Computed values

cubic diamond (carbon), As_C-Be_C complex, charge 0, spin 1/2, about C3v symmetry, nucleus: Be with 3 C at 1.62 Å and 1 As at 1.89 Å, part of the defect, 1.89 Å from the atom with the most spin by HSE06 -> principal hyperfine value of Be-9, smallest in magnitude -51 MHz, principal hyperfine value of Be-9, middle in magnitude -51 MHz, principal ⁹Be hyperfine coupling largest in magnitude -55.4 MHz